DFT results

* AgSc2AsTe2 (R-3m): r2SCAN+rVV10, Reuss's bound at 300 K Reuss bulk modulus at 300 K from dispersion-corrected r2SCAN 65.4 GPa